sodium hydroxide (NaOH) in P21/c, monoclinic was studied in r²SCAN, where its high-frequency relative permittivity equals 2.30.
Within a calculation of effective masses (r²SCAN on HSE06's structure, without spin-orbit coupling), orthorhombic Ga2Se3 in Imm2 is found to have an average hole effective mass of 0.88 m_0, an electron effective mass for density of states calculations of 0.18 m_0, an electron effective mass in the lightest direction of 0.15 m_0, an electron effective mass in the heaviest direction of 0.25 m_0, a CB to CB+1 separation ΔE at the CBM k-point of 1.41 eV and a DOS effective mass m_d* for holes of 1.48 m_0.
Within phonons alone in PBEsol, at 300 K, N2Sn2Ti3V in P3m1, trigonal is found to have an electron mean free path λ (300 K) of 6.0 nm.
MnRh3P in P4/nmm was studied in r²SCAN, where its rms Fermi velocity equals 3.71 10⁵ m/s.
La8Pt3Au3 in R32 was studied in r²SCAN, where its v_F equals 1.93 10⁵ m/s.
Within the Bethe-Salpeter equation (on r²SCAN's bands), zinc antimonite (ZnSb2O4) in P42/mbc, tetragonal is found to have a Bethe-Salpeter binding energy E_b of the first singlet exciton of 0.457 eV, an energy offset ΔE of the lowest optically bright exciton from the lowest singlet state of 278 meV, an energy difference ΔE between the first non-dark singlet state and the lowest singlet state of 183 meV and a singlet–triplet exchange splitting of the lowest exciton of 240.2 meV.
Within r²SCAN, diindium triselenide (In2Se3) in C2/m, monoclinic is found to have a mass density of 5.63 g/cm³ and a cohesion energy of 3.13 eV atom⁻¹. In the lab, In2Se3 (hexagonal) shows a density of 5.8 g/cm³ (298 K). In the lab, In2Se3 (phase not stated) shows a cohesive energy of 3.05 eV per atom (heats of formation).
Cs2F6NaRh in Fm-3m, cubic was studied in a learned potential, harmonic, on a structure that the potential relaxed and DFT didn't, where its lowest Γ-point optical phonon frequency from a machine-learned potential (negative if imaginary) equals 81 cm^-1, its maximum phonon frequency at Γ from a machine-learned interatomic potential (no NAC) equals 534 cm^-1, its lowest phonon frequency at cell-doubling wavevectors from a machine-learning potential (negative if imaginary) equals 55 cm^-1, its wavenumber of the largest imaginary mode from a machine-learned force field (written as negative, 0 if absent) equals 0 cm^-1, its upper limit of the phonon spectrum predicted by an ML potential equals 550 cm^-1 and its MLIP-predicted mean phonon wavenumber equals 234 cm^-1.
Within r²SCAN+rVV10, cesium strontium bromide (CsSrBr3) in Pnma, orthorhombic is found to have a magnetic moment of 0.00 μ_B/atom.
K2SnI4 in C2/m was studied in HSE, where its calculated band gap equals 2.53 eV.
Within r²SCAN, cesium tetraiodoferrate(III) (CsFeI4) in I-4, tetragonal is found to have a mass density of 4.23 g/cm³, an energy relative to competing phases of -68 meV atom⁻¹ and a cohesion energy of 2.62 eV atom⁻¹.
Ba2Na2O in Fd-3m, cubic was studied in r²SCAN, where its magnetic moment equals 0.00 μ_B/atom.
Within r²SCAN+rVV10, anti-K2NiF4-type OP2Sr4 is found to have a cell volume per atom of 26.1 Å³ per atom.
Within r²SCAN, TmRh4B4 in P42/nmc is found to have a mass density of 10.03 g/cm³, an energy relative to competing phases of 16 meV atom⁻¹ and a DOS(E_F) of 0.45 per eV per atom.
AsBaS3 in P21/c, monoclinic was studied in HSE, where its calculated min. direct gap equals 3.35 eV.
Within a fit to the RPA's screening (on r²SCAN's bands), demicheleite-(Cl) (bismuth sulfide chloride) is found to have an inverse screening radius of 1.23 Å⁻¹.